Simulation summary

Q: What does DFT-HSE06 give for BaCaO4 (Cmmm) (1 + 1 superlattice)?
A: The avg. distance from Ca to its 10 NNs is 2.650 Å.